Simulation summary

orthorhombic HoGaO₃ (holmium gallium oxide) (Pnma)
functional: DFT-PBEsol
shear modulus: 89 GPa
Young's modulus: 233 GPa

orthorhombic Zr₄PbC₂ (zirconium lead carbide) (Cmcm)
functional: r2SCAN+rVV10
shear modulus: 90 GPa
Young's modulus: 226 GPa

Mn3Al2Ge (P4/mmm)
functional: DFT (r2SCAN)
shear modulus: 55 GPa
Young's modulus: 138 GPa

tetragonal Fe₆Ga₂C (iron gallium carbide) (P4/mmm)
functional: DFT (r2SCAN)
shear modulus: 64 GPa
Young's modulus: 170 GPa

CaSiTeO6 (P312)
functional: DFT (r2SCAN)
shear modulus: 71 GPa
Young's modulus: 180 GPa

tetragonal intermetallic MgPdZn₂ (I4/mmm)
functional: DFT (r2SCAN)
shear modulus: 44 GPa
Young's modulus: 115 GPa

monoclinic BaSrLuBiO₆ (Pc)
functional: DFT (r2SCAN)
shear modulus: 71 GPa
Young's modulus: 180 GPa

tetragonal Sr₂ZnN₂ (strontium zinc nitride) (I4/mmm)
functional: DFT (r2SCAN)
shear modulus: 38 GPa
Young's modulus: 97 GPa

hexagonal Ca₆Co₆IBr₂ (P-6m2)
functional: DFT (r2SCAN)
shear modulus: 25 GPa
Young's modulus: 65 GPa

tetragonal Hg₂CdSeS₂ (I-4m2)
functional: r2SCAN+rVV10
shear modulus: 13 GPa
Young's modulus: 36 GPa

trigonal Cs₂PtC₂ (cesium platinum carbide) (P-3m1)
functional: DFT (r2SCAN)
shear modulus: 16 GPa
Young's modulus: 41 GPa

tetragonal intermetallic Zr₄RhGa (I422)
functional: DFT (r2SCAN)
shear modulus: 38 GPa
Young's modulus: 104 GPa